Computed values

Task: estimate the r2SCAN+rVV10 result for the cubic AlSb(110)/pyrochlore Gd2Sn2O7(110) interface.
Answer: W_sep 0.81 J/m^2, shortest distance across the interface 1.78 Å and interface dipole barrier 0.91 eV

Q: What does r2SCAN+rVV10 with HSE06 band edges give for Pm-3m LaZn(100) on P-421m AgYTe2(001) (remark: this method failed a lab check: a barrier's change between two metals on one substrate)?
A: The electron injection barrier is 0.24 eV and the hole injection barrier is 1.20 eV.

Q: What does r2SCAN+rVV10 give for the cubic HfO2(111)/tetragonal HgI2(001) interface?
A: The W_sep is 0.28 J/m^2, the shortest distance across the interface is 3.01 Å and the interface dipole barrier is 0.33 eV.

Task: estimate the r2SCAN+rVV10 result for the cubic Laves phase ZrW2(100)/tetragonal Cu2HgGeS4(001) interface.
Answer: shortest distance across the interface 2.38 Å and interface dipole barrier -1.41 eV

Q: What does DFT-r2SCAN give for crystalline TaC on amorphous Al2O3 with 2 O/nm² between them (remark: a learned potential made the glass)?
A: The electrode work function (WF) after interface cleavage is 5.454 eV and the unrelaxed work of adhesion is 2.902 J/m^2.

Task: estimate the r2SCAN+rVV10 with HSE06 band edges result for 1L MoSe2 contacted by VS2 (remark: this method failed a lab check: a barrier's change between two contacts, against spectra).
Answer: electron injection barrier 1.478 eV and hole injection barrier 0.327 eV

Task: estimate the r2SCAN+rVV10 with HSE06 band edges result for orthorhombic ScAlO3(001) with an orthorhombic HfSi2(001) overlayer (remark: this method failed a lab check: a barrier's change between two metals on one substrate).
Answer: electron injection barrier 2.09 eV and hole injection barrier 4.45 eV

Task: estimate the r2SCAN+rVV10 with HSE06 band edges result for cubic InP(111)B grown on rhombohedral Al2O3(0001).
Answer: valence-band edge of the film above that of the substrate 2.38 eV and conduction-band edge of the film above that of the substrate -4.44 eV

Task: estimate the r2SCAN+rVV10 result for 1L PtSe2 contacted by Zn(10-10).
Answer: E_vac(with sheet) − E_vac(without sheet) 0.428 eV

Task: estimate the r2SCAN+rVV10 result for the hexagonal V2AlC(0001)/hexagonal ZnO(11-20) interface (remark: this method failed a lab check: work of separation).
Answer: W_sep 3.89 J/m^2

Task: estimate the r2SCAN with HSE06 band edges result for crystalline Ru3Ag/amorphous ZrO2 (remark: a learned potential made the glass; doubtful).
Answer: hole injection barrier 3.501 eV

Q: What does r2SCAN with HSE06 band edges give for the interface between W2B and GaN(0001) (remark: this method failed its lab check)?
A: The electron injection barrier is 1.02 eV and the hole injection barrier is 2.13 eV.